Within HSE06 on r²SCAN+rVV10 geometries, rock-salt-structured SrO with Sr-site Be substitution (2 in 16 f.u.) (one quasi-random cell, stress-free) (remark: not checked against measurements) is found to have an energy relative to 0.875 rock-salt SrO + 0.125 wurtzite BeO of 193 meV per formula unit.